Calculated properties

Crystal; Space group; System; Method; Remark; ²⁷Al principal hyperfine constant A_ii (smallest in magnitude) [MHz]; Principal ²⁷Al hyperfine coupling of second-largest magnitude [MHz]; Largest-magnitude principal value of the ²⁷Al hyperfine tensor [MHz]
wurtzite AlN; P63mc; Ca on Al's site next to Mg on Al's site, charge -1, spin 1/2, about Cs symmetry, nucleus: Al with 4 N at 1.89 Å, 4.15 Å from the atom with the most spin, mean of 2 alike; DFT-HSE06; the isotropic part lacks core polarization; 0.21; 0.30; 1.01